DFT results

AuGaS2 in Cc, monoclinic
functional: DFT-PBEsol
cell volume per atom: 20.9 A^3/atom

Zn4SSe3 in Cm, (010) surface, 9.8 Å film
functional: DFT-HSE06
electron affinity (EA): 3.45 eV

LaNiGe2 in Cmcm, orthorhombic
functional: r²SCAN+rVV10
density of states N(E) averaged over approximately E_F ± 0.2 eV: 0.432 states/eV per atom

BaPdMnGa in Cm, monoclinic
functional: DFT-HSE06
density of states N(E) averaged over approximately E_F ± 0.4 eV: 0.383 states/eV per atom
spin polarisation near the Fermi level: 19.02 %
maximum spin magnetic moment on a single atom: 4.325 μ_B

In3Au6BiSb2 in Cm
functional: DFT-HSE06
calculated E_gap: 0.00 eV

indium phosphate (InPO4) in I41/amd, tetragonal, Ge substitutional on In (Ge_{In}), 1 out of 6
functional: r²SCAN+D3(BJ)-ATM
remark: doubtful: it includes the strain energy of another functional's geometry
substitutional energy: 3.32 eV

Ba2SrS3 in Immm, orthorhombic
functional: vdW-DF3-opt2
remark: doubtful
electron effective mass: 0.42 m_e

NaMgCuF6 in P312
functional: DFT-r2SCAN
cell parameter a: 5.110 Å
lattice parameter c: 4.857 Å

LaYS2 (11-20) surface in R-3m, rhombohedral, d_slab = 5.9 Å
functional: DFT-PBEsol
density of states N(E) averaged over approximately E_F ± 0.2 eV: 0.595 states/eV per atom

TiTaW2 (110) surface in F-43m, cubic, d_slab = 4.5 Å
functional: HSE12s+SOC
density of states N(E) averaged over approximately E_F ± 0.2 eV: 1.135 states/eV per atom

Ti2O3 in Pbcn
functional: DFT-PBEsol
density of states N(E) averaged over approximately E_F ± 0.4 eV: 0.722 states/eV per atom

Y2IrAuC in P4/mmm, tetragonal, Ni substitutional on Au (Ni_{Au}), x_Ni = 12.5%
functional: DFT-r2SCAN
density of states N(E) averaged over approximately E_F ± 0.4 eV: 0.352 states/eV per atom

La8Sn5P in I-4, tetragonal, Pb substitutional on Sn (Pb_{Sn}) (site 1 of 2), 1 out of 10
functional: DFT-PBEsol
density of states N(E) averaged over approximately E_F ± 0.4 eV: 0.745 states/eV per atom

IrRh2Al3 (101) surface in P4/mmm, tetragonal, d_slab = 11.3 Å
functional: DFT-r2SCAN
average distance from each atom to its closest neighbor: 2.506 Å
z_max − z_min of the slab's atomic positions: 10.12 Å
shortest interatomic distance d_min: 2.434 Å

ordered BeMg0.5Zn0.5Ge2N4 in Pm, monoclinic
functional: DFT-HSE06
ρ: 5.110 g/cm^3
average distance from each atom to its closest neighbor: 1.852 Å
cell parameter a: 5.299 Å
lattice constant b: 6.194 Å
lattice parameter c: 5.327 Å
conventional unit-cell parameter β: 108.5 °

Ba2Sr2P2O (100) surface in I4/mmm, tetragonal, d_slab = 4.8 Å
functional: DFT (LDA)
surface energy: 0.64 J m⁻²

LaAuAs in P3m1, trigonal, neutral La vacancy (V_{La}), 27-atom supercell, referenced to the pure elements
functional: DFT-HSE06
remark: doubtful: it includes the strain energy of another functional's geometry
formation energy: 3.16 eV

CoIrPd6Zn8 in I4/mmm, tetragonal
functional: SOGGA
calculated E_gap: 0.00 eV

layered perovskite potassium tetrafluorozincate, neutral Zn vacancy (V_{Zn}), 35-atom supercell, referenced to the pure elements
functional: DFT-r2SCAN
formation energy: 8.20 eV

barium indate (Ba2In2O5) in Pmm2, orthorhombic, neutral In vacancy (V_{In}) (6-fold site), 36-atom supercell
functional: HSE12s
calculated electronic gap between occupied and empty levels: 0.858 eV
total magnetization of the cell: 3 μ_B
maximum spin magnetic moment on a single atom: 0.796 μ_B

MgSnGe2O7 in C2, monoclinic
functional: DFT-HSE06
calculated maximum gap around the Fermi energy: 4.663 eV
calculated electronic gap between occupied and empty levels: 4.663 eV

NiBi2 (110) surface in Pa-3, cubic, d_slab = 4.6 Å
functional: DFT-r2SCAN
calculated E_gap: 0.00 eV

AlBP2 in Pmn21, (100) surface, 12.1 Å film
functional: DFT-r2SCAN
IP: 5.41 eV

MoGaO4 (110) surface in I41md, tetragonal, d_slab = 9.2 Å
functional: DFT-HSE06
remark: doubtful
calculated E_gap: 0.26 eV